Calculated properties

| crystal | functional | minimum bond length from adsorbed-species aluminum to surface nickel [Å] | shortest bond from adsorbate Al to surface Al [Å] | minimum bond length from adsorbed-species fluorine to surface aluminum [Å] | Al–C bond length in the adsorbate [Å] | max. C-C bond length (adsorbate) [Å] | maximum Al-F bond length within the adsorbate [Å] |
|---|---|---|---|---|---|---|---|
| Al(CH₃CH(CH₂)CH₃)F₂* on Al/Ni-terminated NiAl(110) | rev-vdW-DF2 | 2.37 | 2.88 | 1.91 | 1.96 | 1.54 | 1.83 |